rock-salt magnesium oxide, complex of scandium incorporated on the magnesium sublattice and a vacant magnesium site (Sc(Mg)–Va(Mg)), charge 0, spin 1/2, about Cs symmetry, nucleus: Mg with 6 O at 2.01 to 2.22 Å, 2.22 Å from the atom with the most spin by HSE06 hybrid DFT (remark: HSE06, which gave the structure, may spread the hole too far; the isotropic part lacks core polarization) → ²⁵Mg A-tensor eigenvalue closest to zero 3.88 MHz, magnesium-25 hyperfine interaction along the principal axis of second-strongest coupling 6.38 MHz, largest-magnitude principal value of the ²⁵Mg hyperfine tensor 6.38 MHz
theta-alumina, complex of fluorine incorporated on the oxygen sublattice and magnesium incorporated on the aluminum sublattice (F(O)–Mg(Al)), charge -1, spin 1/2, on the O site with 3 Al at a mean 1.83 Å and the Al site with 6 O at a mean 1.93 Å, about C1 symmetry, nucleus: Mg with 5 O at 1.97 to 2.16 Å and 1 F at 2.14 Å, part of the defect, 3.23 Å from the atom with the most spin by HSE06 hybrid DFT (remark: this charge is never the stable one; the isotropic part lacks core polarization) → ²⁵Mg A-tensor eigenvalue closest to zero -3.03 MHz, magnesium-25 hyperfine interaction along the principal axis of second-strongest coupling -3.07 MHz, largest-magnitude principal value of the ²⁵Mg hyperfine tensor -4.37 MHz
beta-gallium oxide in C2/m, No. 12, complex of magnesium incorporated on the gallium sublattice and nitrogen incorporated on the oxygen sublattice (Mg(Ga)–N(O)), charge +3, spin 1/2, on the O site with 3 Ga at a mean 1.91 Å and the Ga site with 6 O at a mean 2.00 Å, about C1 symmetry, nucleus: Mg with 5 O at 1.93 to 2.17 Å, part of the defect, 2.62 Å from the atom with the most spin by HSE06 hybrid DFT (remark: the isotropic part lacks core polarization) → ²⁵Mg A-tensor eigenvalue closest to zero 0.30 MHz, magnesium-25 hyperfine interaction along the principal axis of second-strongest coupling 0.57 MHz, largest-magnitude principal value of the ²⁵Mg hyperfine tensor 0.93 MHz